[DFT-r2SCAN] Sn2Ni2CoS2 (No. 12) (remark: doubtful: it includes the strain energy of another functional's geometry): mixing energy relative to Ni3Sn2S2 and Co3Sn2S2 in the R-3m structure = 3.831 meV atom⁻¹